compound; case; theory; remark; integral reaction energy at this coverage, averaged from zero coverage [eV]
bare 2×2-reconstructed Si(111) containing adatoms and rest atoms, following hydrogen adsorption to 5.2 × 10¹⁴ cm⁻²; reaction H(g) → H(surface), A = 1.53 nm² per surface cell; r²SCAN+rVV10; "this method missed its lab check on metals; a rebuilt layer, which a real surface needn't reach"; -3.28